* reconstructed amorphous SiO2 with free OH, plus 2.8 HCl per nm², recoil ejection of H2O from the surface, centre-of-mass kick of H2O away from the surface along its normal, not covalently bonded, O lying 0.83 Å below the highest atom, 1.45 nm² cell, 0 K: HSE06 on r²SCAN geometries (remark: not checked against measurements; a learned potential made the glass) frozen-fragment dissociation energy for loss of neutral H2O 0.89 eV
* α-Al2O3(0001) fluorinated with 15.3 bridging F per nm², recoil ejection of O from the surface, kicked atom O (4 O-Al bonds to the surface, height 2.07 Å below the highest atom), launched at 50° to the outward surface normal, azimuth random among open directions, cell area 1.37 nm², 0 K: PBEsol on r²SCAN geometries (remark: not checked against measurements) energy to remove a neutral O atom to infinity without relaxation 10.42 eV
* clean W(110) + 21.2 H/nm², recoil ejection of WH from the surface, collective kick of the WH unit (shared ligands in) along the surface normal, outward, 10 W–W, 3 W–H and 1 H–W bonds to the surface, W at −1.21 Å relative to the highest atom, 0.85 nm² cell, 0 K: r2SCAN (remark: this method missed its lab check on differences between elements' cohesive energies) frozen-fragment dissociation energy for loss of neutral WH 11.44 eV
* bare GaN(10-10), recoil ejection of Ga from the surface, kick 25° from the outward normal at a random open azimuth to the Ga atom, which has 3 Ga-N bonds to the surface and lies 0.26 Å below the highest atom, 0.99 nm² cell at 0 K: HSE06 on r²SCAN geometries (remark: not checked against measurements) energy to remove a neutral Ga atom to infinity without relaxation 9.19 eV
* initially bare Al(111), then modified (added F: 21.8 per nm²), recoil ejection of F from the surface, kick along the outward normal to the F atom, which has 2 F-Al bonds to the surface and is outermost, 0.83 nm² cell at 0 K: r2SCAN (remark: this method missed its lab check on differences between elements' cohesive energies) energy to remove a neutral F atom to infinity without relaxation 7.94 eV
* β-Si3N4(10-10), initially bare, with 2 N replaced by 3 O at 0.8 per nm², recoil ejection of O from the surface, PKA: outermost O with 2 O–Si bonds to the surface, direction: outward normal, cell: 1.32 nm², temperature: 0 K: RPBE on r²SCAN geometries (remark: not checked against measurements) energy to remove a neutral O atom to infinity without relaxation 7.92 eV
* AlN(0001), with NH2 on three in four of the top Al atoms and NH3 on the rest, then modified (NH2 replaced by Cl: 1.0 per nm²), recoil ejection of Cl from the surface, chlorine at a depth of 0.22 Å from the slab's highest atom, attached through 1 Cl–Al bond, recoiling perpendicularly outward, 0 K, 1.00 nm² cell: r2SCAN (remark: not checked against measurements) energy to remove a neutral Cl atom to infinity without relaxation 5.34 eV
* adsorbate-free In0.5Ga0.5As(110), recoil ejection of Ga from the surface, kicked atom Ga (3 Ga-As bonds to the surface, height 0.84 Å below the highest atom), launched at 50° to the outward surface normal, azimuth random among open directions, cell area 1.46 nm², 0 K: PBEsol on r²SCAN geometries (remark: not checked against measurements) energy to remove a neutral Ga atom to infinity without relaxation 6.08 eV
* clean amorphous HfO2 after addition of HF at 0.8 nm⁻², recoil ejection of F from the surface, fluorine at a depth of 0.21 Å from the slab's highest atom, attached through 1 F–Hf bond, recoiling perpendicularly outward, 0 K, 1.19 nm² cell: PBEsol on r²SCAN geometries (remark: not checked against measurements; a learned potential made the glass) energy to remove a neutral F atom to infinity without relaxation 7.52 eV
* clean (10-10)-oriented ruthenium surface, recoil ejection of Ru from the surface, recoil direction 25° off the outward surface normal, random unblocked azimuth, given to an outermost Ru atom with 8 Ru-Ru bonds to the surface, 0.92 nm² supercell, 0 K: RPBE on r²SCAN geometries (remark: the same calculation in r2SCAN missed its lab check on differences between elements' cohesive energies) energy to remove a neutral Ru atom to infinity without relaxation 7.13 eV
* H-capped Si0.5Ge0.5(100)-(2×1) surface (one H per dimer atom) to which 1.6 O per nm² have been added, recoil ejection of SiHO from the surface, outward-normal kick to the whole SiHO group incl. shared ligands, 2 Si-Ge and 1 O-Si bonds to the surface, Si 1.36 Å below the highest atom, 1.22 nm² cell, 0 K: HSE06 on r²SCAN geometries (remark: not checked against measurements) frozen-fragment dissociation energy for loss of neutral SiHO 7.62 eV
* clean Mo(100) + 7.6 S/nm², recoil ejection of Mo from the surface, 0 K, 0.79 nm² cell, Mo kicked outward along the normal, 9 Mo-Mo and 4 Mo-S bonds to the surface, 1.25 Å below the topmost atom: r²SCAN+rVV10 on r²SCAN geometries (remark: the same calculation in r2SCAN missed its lab check on differences between elements' cohesive energies) energy to remove a neutral Mo atom to infinity without relaxation 7.20 eV